Q: What does r²SCAN ΔSCF on HSE06 geometries give for an O atom (bonded to 2 Si at 1.60 to 1.72 Å with an angle of 149°; 2.4 Å from the defect's centre; 0.2 Å into the Si from the interface) at interstitial H (charge -1; 0.1 Å into the amorphous Si4O5N2 from the interface) in a stack of Si(001) with an overlayer of Si₄O₅N₂ (remark: atoms' shifts narrowly missed their lab check; one small model of the interface; includes this model's interface dipole)?
A: The EB − ⟨EB⟩ for O 1s (average taken inside the amorphous Si₄O₅N₂ without the defect) is -1.58 eV.